First-principles data

## TaRh₂ in Pnma, at the r2SCAN equilibrium geometry, lattice constants ordered b < a < c
HSE06 + Boltzmann transport with a constant mean free path results
remark: not checked against measurements
transverse orbital magnetoresistance Δρ/ρ (averaged over three axes, with field times mean free path at 100 T nm): 3.1 %
transverse orbital magnetoresistance Δρ/ρ (averaged over three axes, with field times mean free path at 1000 T nm): 93 %
longitudinal orbital magnetoresistance Δρ/ρ (averaged over three axes, with field times mean free path at 100 T nm): 1.1 %
longitudinal orbital magnetoresistance Δρ/ρ (averaged over three axes, with field times mean free path at 1000 T nm): 19 %

## wurtzite Al0.83Sc0.17N with Lu on 16.7% of the cation sites, stress-free, one quasi-random Al32Sc8Lu8N48 cell
r²SCAN results
remark: the same calculation in r2SCAN+rVV10 missed its lab check
optical permittivity perpendicular to c: 4.98
optical permittivity along c: 5.17

## In-Ga-Zn oxide (amorphous, 2:2:1 metal atomic ratio), O atom (bonded to 1 In and 2 Ga; 2.60 Å from the defect) at interstitial H (charge -1; as H on metal; nearest metals Ga at 1.5 Å, Ga at 2.5 Å, In at 2.6 Å, In at 3.0 Å and In at 3.1 Å)
LAK on r2SCAN geometries results
remark: such values missed their lab check; a learned potential made the glass; usually not the lowest form at this charge; includes a lasting rearrangement of the glass
quadrupole coupling C_Q of ¹⁷O: 4.24 MHz

## AlMe3 adsorbed on a free monolayer of h-BN, coverage 0.74 per nm², intact
HSE06-D3//r2SCAN+rVV10 results
remark: not checked against measurements
adsorption energy (against half a free Al2Me6 molecule): -0.06 eV

## gas-phase reaction RuCpCl(CO)2 → RuCpCl(CO) + CO
ωB97M-V//PBE0-D3(BJ) results
remark: this method missed its lab check
bond dissociation enthalpy at 298 K: 143.1 kJ/mol
Gibbs energy of reaction at 298 K and 1 bar: 96 kJ/mol
Gibbs energy of reaction at 500 K and 1 bar: 63 kJ/mol
Gibbs energy of reaction at 700 K and 1 bar: 31 kJ/mol

## monoclinic HfO₂ in P2₁/c, (V_O–In_Hf) defect complex, 0 charge state, spin-1/2, at the O site with 3 Hf neighbors at an average distance of 2.08 Å, near-C1 symmetry
r2SCAN on HSE06 geometries results
remark: this charge is never the stable one
net spin on all the Hf atoms: 0.26 electrons
net spin on all the In atoms: 0.32 electrons
net spin on all the O atoms: 0.42 electrons

## Cu₂Al₃ in P3̄m1, off-center Cl on Al's site, Wyckoff position 1a of Al
r²SCAN results
relaxation volume (180-site supercell): 11.8 Å³
distance from the defect atom to the nearest Cu atom: 2.55 Å
displacement of the Cl defect atom from the center of its site: 1.09 Å
Bader charge of the Cl defect atom: -0.91 e

## gaseous CF4, name: carbon tetrafluoride
PBE0-D3(BJ)//ωB97X-D3(BJ) results
vertical ionization energy: 15.52 eV

## neutral Cl atom interacting with a neutral Br atom in vacuum, lowest-energy state found, separate α and β spatial orbitals
scalar-relativistic Hartree-Fock results
remark: unlike r2SCAN's
net number of unpaired spins (0.8 Å apart): 4

## perovskite-phase NaTaO₃, (001) film at -3% biaxial strain, space group Pna21
DD-PBE0 on r2SCAN+rVV10 geometries results
remark: not checked against measurements
calculated band gap: 4.66 eV

## neutral Br atom interacting with a neutral Ba atom in vacuum, lowest-energy state found, μ > 0 for Ba(δ+) polarity
scalar-relativistic r2SCAN results
dipole moment (2.2 Å apart): 2.33 D
dipole moment (2.4 Å apart): 3.10 D

## the gas-phase dissociative ionization e⁻ + CH2NH2 → NH2⁺ + CH2 + 2 e⁻, parent molecule: aminomethyl radical
B2GP-PLYP-D3(BJ)//ωB97X-D3(BJ) results
remark: not checked against measurements
thermochemical threshold energy at 0 K: 15.38 eV